Computed values

Si3N4 on the polar faces of Al0.25Ga0.75N, Ga atom (bonded to 3 N at 1.85 to 1.88 Å; 2.4 Å from the defect's centre; 4.1 Å into the Al0.25Ga0.75N from the interface at the N face (000-1) of Al0.25Ga0.75N) at an N vacancy (charge +3; 3.3 Å into the Al0.25Ga0.75N from the interface at the N face (000-1) of Al0.25Ga0.75N) in a stack
functional: HSE06 ΔSCF
remark: atoms' shifts narrowly missed their lab check; one small model of the interface; not converged with the cell's size
core-level Ga 2p binding-energy shift (relative to the mean line inside the Al0.25Ga0.75N without the defect): 1.88 eV

amorphous In-Ga-O with In:Ga = 1:2, Ga atom (neighbours O at 1.81, 1.86 and 1.93 Å; H at 1.58 Å; nearest metal Ga at 3.18 Å; 1.58 Å from the defect) at an O vacancy holding one H (charge -1; as H on metal; the missing O was bonded to 2 In and 1 Ga; nearest metals Ga at 1.6 Å, In at 2.4 Å, In at 2.5 Å, Ga at 3.2 Å and Ga at 3.4 Å)
functional: HSE06 ΔSCF on r2SCAN geometries
remark: not checked against measurements; a learned potential made the glass; metals trap two of the electrons, and in HSE06 such forms are almost never as stable as charge +1; includes a lasting rearrangement of the glass; without the cell's charged background, about 0.2 eV higher per unit of positive charge
core-level Ga 2p binding-energy shift (relative to its element's mean in the defect-free film): 0.12 eV

Al2O3/Al0.25Ga0.75N(0001) stack, Ga atom (bonded to 3 N at 1.93 to 1.95 Å and 1 O at 1.94 Å; bonded to the added O; 1.6 Å into the Al0.25Ga0.75N from the interface at the N face (000-1) of Al0.25Ga0.75N) at an N dangling bond (backed by two Ga and one Al) with O in place of the N (charge 0; 1.2 Å into the Al0.25Ga0.75N from the interface at the N face (000-1) of Al0.25Ga0.75N) in a stack
functional: HSE06 ΔSCF
remark: atoms' shifts narrowly missed their lab check; one small model of the interface; the glass has partly ordered
core-level Ga 2p binding-energy shift (relative to the mean line inside the Al0.25Ga0.75N without the defect): 0.36 eV

amorphous In-Ga-Zn oxide (In:Ga:Zn = 5:1:3), Ga atom (neighbours O at 1.84, 1.89, 1.93 and 2.20 Å; H at 1.63 Å; nearest metal Zn at 2.89 Å; 1.63 Å from the defect) at an O vacancy holding two H (charge 0; as two H on metals; the missing O was bonded to 2 In, 1 Ga and 1 Zn; nearest metals Zn at 2.1 Å, Ga at 2.1 Å, In at 2.2 Å, In at 2.3 Å and In at 3.4 Å)
functional: r2SCAN ΔSCF
remark: not checked against measurements; a learned potential made the glass
core-level Ga 2p binding-energy shift (relative to its element's mean in the defect-free film): -0.31 eV

ZB GaAs, Bi on the Ga site, charge +2, atom: Ga with 4 As at 2.44 to 2.48 Å, 4.1 Å from the defect
functional: PBEsol ΔSCF on r2SCAN geometries
remark: such values missed their lab check, which had only other elements; one k-point can split like atoms by about 0.3 eV
core-level Ga 2p binding-energy shift (relative to the perfect crystal): 0.47 eV

amorphous Ga-Zn-O with Ga:Zn = 2:1, Ga atom (neighbours O at 1.88, 1.92, 1.92 and 1.96 Å; H at 1.69 Å; nearest metal Zn at 2.80 Å; 1.69 Å from the defect) at interstitial H (charge -1; as H on metal; nearest metals Ga at 1.7 Å, Ga at 1.8 Å, Zn at 2.7 Å, Zn at 3.0 Å and Ga at 3.1 Å)
functional: HSE06 ΔSCF on r2SCAN geometries
remark: not checked against measurements; a learned potential made the glass; usually not the lowest form at this charge; without the cell's charged background, about 0.2 eV higher per unit of positive charge
core-level Ga 2p binding-energy shift (relative to its element's mean in the defect-free film): -0.55 eV

non-crystalline In–Ga–Zn oxide with [In]:[Ga]:[Zn] = 2:3:1, Ga atom (with a share of the trapped electrons; neighbours O at 1.85, 1.87 and 2.06 Å; nearest metal Ga at 2.47 Å; 1.79 Å from the defect) at an O vacancy holding one H (charge -1; as H on metal; the missing O was bonded to 1 In, 2 Ga and 1 Zn; nearest metals Ga at 1.6 Å, Ga at 1.8 Å, Zn at 2.5 Å, In at 2.8 Å and Ga at 3.3 Å)
functional: r2SCAN ΔSCF
remark: not checked against measurements; a learned potential made the glass; metals trap two of the electrons, and in HSE06 such forms are almost never as stable as charge +1; without the cell's charged background, about 0.2 eV higher per unit of positive charge
core-level Ga 2p binding-energy shift (relative to its element's mean in the defect-free film): -0.40 eV

InGaZnO4 (amorphous, quench rate = 3 K/ps), Ga atom (neighbours O at 1.82, 1.83, 1.88 and 1.96 Å; nearest metal Zn at 2.91 Å; 2.09 Å from the defect) at an O vacancy (charge +2; the missing O was bonded to 2 In and 1 Ga; nearest metals In at 2.0 Å, Ga at 2.1 Å, Ga at 2.5 Å, In at 2.7 Å and Ga at 3.3 Å)
functional: LAK ΔSCF on r2SCAN geometries
remark: not checked against measurements; a learned potential made the glass; without the cell's charged background, about 0.2 eV higher per unit of positive charge
core-level Ga 2p binding-energy shift (relative to its element's mean in the defect-free film): 0.13 eV